First-principles data

Ta2Co2AlSb in I-42d
functional: HSE06
computed energy band gap: 1.4 eV

BaZnSe2 in Pnma
functional: r²SCAN+rVV10
bulk modulus K: 47 GPa

Y<sub>4</sub>Bi<sub>2</sub>O<sub>11</sub> in No. 5
functional: r²SCAN
net spin moment: 0.0 μB/atom

BeGa<sub>2</sub>O<sub>4</sub> in No. 62, (121) facet
functional: r²SCAN
γ<sub>surf</sub>: 1.5 J m⁻²

Li2Ni4O5 in P-3m1
functional: r²SCAN+U+rVV10
volume per atom: 9 Å³/atom

Gd6Y6Mg3Al10Si6O48 in R-3
functional: HSE06
computed minimum direct band gap: 5.56 eV

CoIr<sub>2</sub> in No. 166
functional: r²SCAN
modulus of rigidity: 163 GPa
E: 416 GPa

GeH2TeO6 in P1, (100) surface
functional: r²SCAN+D4
γ<sub>surf</sub>: 0.8 J m⁻²

Ti5Ge4N3 in R-3m
functional: r²SCAN
E<sub>form</sub>: -1.1 eV per atom

BaMo<sub>3</sub>(OH)S<sub>3</sub> in No. 11
functional: r²SCAN
bulk modulus K: 38 GPa

ScTiTaOs4Al in P4/mmm
functional: PBEsol
volume per atom: 15 Å³/atom

BaLa<sub>2</sub>SnOS in No. 129
functional: PBEsol
bulk modulus K: 59 GPa

Cs<sub>2</sub>SnF<sub>4</sub> in No. 63
functional: DD-RSH-CAM
computed DD-RSH-CAM band gap: 4.23 eV

hexagonal tantalum disilicide, (22-43) facet
functional: r²SCAN
γ<sub>surf</sub>: 2.2 J m⁻²

Y<sub>3</sub>IrTe<sub>2</sub> in No. 12
functional: r²SCAN
bulk modulus K: 66 GPa

Pr<sub>3</sub>Nd<sub>2</sub>Pt<sub>2</sub>Bi in No. 42
functional: r²SCAN
modulus of rigidity: 19 GPa
E: 52 GPa